WSiO₄ (space group I4₁md, tetragonal) was studied in PET-OMAD-S (machine-learned potential), where its highest zone-centre vibration of the computed cell equals 885.2 cm⁻¹. KNa₂GaH₆ (space group Fm3̄m, cubic) was studied in SG4, where its highest zone-centre vibration of the computed cell equals 1608 cm⁻¹. Within PET-MAD-S 1.6 (machine-learned potential), V₂Al₃ (space group Cmcm, orthorhombic) is found to have a highest zone-centre vibration of the computed cell of 457.3 cm⁻¹. Zn3Hg5Se4Te4 (space group Cm) was studied in PET-OMAD-S+D3(BJ) (machine-learned potential), where its highest zone-centre vibration of the computed cell equals 222.9 cm⁻¹ and its energy of mixing from Zn2SeTe and Hg2SeTe in the P3m1 structure equals 10.28 meV/atom.